According to r2SCAN+rVV10, a lone Cu adatom on an Sn-doped Cu(100) surface (1/4 of top-layer sites substituted) (remark: this method missed its lab check on metal adatoms; the adatom is partly embedded, or the surface buckles under it; the added element's arrangement is assumed) has an energy of adsorption from the free atom (negative for stable adsorption) of -3.164 eV.